Simulation summary

Formula  Space group  System  Method  Remark  Result
CrCu8  #139  -  HISS  -  calculated band gap 0.0 eV
Ta2TiPt2Se10  #8  nanosheet, 1-layer slab  rVV10  -  density of states within about 0.2 eV of the Fermi level 0.368 states/eV per atom
Ti2MnFeRh2Al2  P-4m2  neutral Mn vacancy, 32-atom cell  PBEsol  -  mean outward shift of the defect site's first shell of neighbours -0.038 Å; largest shift of a host atom 0.053 Å
(110) ThNiPb surface  #216  13.9 Å thick film  LDA  doubtful: it includes the strain energy of another functional's geometry  surface energy 1.5 J/m2